Within the study of a defect (r²SCAN, along one configuration coordinate), Mo_{Nb} in GeNb2O6 (space group C2/c) is found to have a width of the defect's emission band at half its height, at 300 K of 0.59 eV and a defect's Huang-Rhys factor of 6.9.
W5FeB18 (space group P3m1) was studied in r2SCAN, where its bulk modulus equals 264 GPa.
MoTa8 (space group I4/mmm) was studied in r2SCAN, where its formation energy equals -0.04 eV/atom.
ZrHf4C4 (space group I4/m) was studied in r2SCAN, where its net magnetic moment equals 0.00 μB/atom.
SnMnPd2 (111) (space group Fm-3m) was studied in r2SCAN, where its surface energy equals 1.34 J/m2.
The (110) surface of Ag2PbS3 (space group Cmc21) was studied in r2SCAN, where its ionization energy equals 5.18 eV.
Within HSE06, TiAgLaO4 (space group P4/nmm) is found to have a calculated least direct gap of 3.32 eV.
Within r2SCAN, CdRh2Fe (110) (space group P4/mmm) is found to have a surface energy of 1.83 J/m2.
Ca4LiB3N6 (space group Im-3m) was studied in an optimally tuned hybrid (PBE-based), where its calculated excess of the least direct gap over the band gap, by the optimally tuned hybrid equals 0.86 eV, its tuned share of exact exchange at short range equals 27.0 % and its spread of the Wannier function that it's tuned on equals 1.56 Å².
Na6MgTi3Si2O24P4 (space group P1) was studied in r²SCAN+rVV10, where its formation energy equals -2.79 eV/atom.
Within r2SCAN, ordered Hf0.5Zr0.5RuH3 (space group Amm2) is found to have a volume of 8.7 Å³/atom.
Within r²SCANh, ReSn8Pt7S8 (space group P1) is found to have a density of 9.81 g/cm³ and an energy above competing phases of 92 meV/atom.